Computed values

Calculations on rhombohedral BiFeO3 with hybrid DFT (HSE06) yield a theoretical band gap of 3.5 eV.
With hybrid DFT (HSE06), we obtain for SiSe2 in P-3m1 a theoretical band gap of 1.0 eV. As measured, SiSe2 (phase not stated) has a band gap of 2.4 eV.
Calculations on Tl2PbO4 in Fd-3m with hybrid DFT (HSE06) yield a theoretical band gap of 2.2 eV.
With DFT-PBEsol, we obtain for Sc2ZnN in Cmcm a theoretical band gap of 0.0 eV.
Calculations on BaAg2O2 in I4_1/amd with DD-r²SCANH with spin-orbit coupling yield a theoretical band gap of 3.5 eV.
Calculations on RbNaO in P4/nmm with hybrid DFT (HSE06) yield a theoretical band gap of 3.7 eV.
With hybrid DFT (HSE06), we obtain for In2SnTe in I-42d a theoretical band gap of 0.3 eV.
Calculations on CuMgGaTe3 in Cm with DD-RSH-CAM with spin-orbit coupling yield a theoretical band gap of 1.4 eV.
With hybrid DFT (HSE06), we obtain for CuC2H4SI in P-1 a theoretical band gap of 3.9 eV.
With hybrid DFT (HSE06), we obtain for WBe8Ge7As16 in I-4 a theoretical band gap of 0.9 eV.
Calculations on Cu2BeGeS4 in Pmn2_1 (treated as non-magnetic) with r²SCANh yield a theoretical band gap of 1.7 eV.
Calculations on AgCuCdSiS4 in Pc with hybrid DFT (HSE06) yield a theoretical band gap of 2.3 eV.
With DFT (r2SCAN), we obtain for NbCuGe in Pnma a theoretical band gap of 0.0 eV.
Calculations on La12Bi3NbO28 in C2/m with G0W0 with spin-orbit coupling yield a theoretical band gap of 3.6 eV.
Calculations on Hg2OI in C2/c with DD-r²SCANH with spin-orbit coupling yield a theoretical band gap of 1.8 eV.
With hybrid DFT (HSE06), we obtain for Cs8Au8OsI15Br8 in Cm a theoretical band gap of 0.6 eV.
With HSE06 with spin-orbit coupling, we obtain for CaCd2Sb2 in P-3m1 a theoretical band gap of 0.6 eV.
Calculations on RhBe16Sn7Ge8As32 in P2 with HSEsol yield a theoretical band gap of 0.0 eV.
With HSE06 with spin-orbit coupling, we obtain for Ca3Au2Bi2 in Cmmm a theoretical band gap of 0.0 eV.
Calculations on AuPO4 in C2/c with hybrid DFT (HSE06) yield a theoretical band gap of 3.6 eV.
With DD-r²SCANH with spin-orbit coupling, we obtain for InNb3O9 in Cc a theoretical band gap of 4.4 eV.
With hybrid DFT (HSE06), we obtain for TlLu7Y8O16(O2)8 in Cm a theoretical band gap of 4.0 eV.
Calculations on Ba3RuO6 in P2_1/c with hybrid DFT (HSE06) yield a theoretical band gap of 1.3 eV.
Calculations on MgZn4S5 in P3m1 with DFT (r2SCAN) yield a theoretical band gap of 2.8 eV.